Simulation summary

formula, symmetry, theory, computed bandgap [eV]
Li3P11, "Cm, #8", hybrid DFT (HSE06), 1.80
PbCl2-type barium iodide, -, r2SCAN+rVV10, 3.66